Computed values

We ran r2SCAN on TlPd5Se (P4/mmm) and found that its lowest zone-center optical phonon frequency (negative if imaginary) is 80.58 1/cm.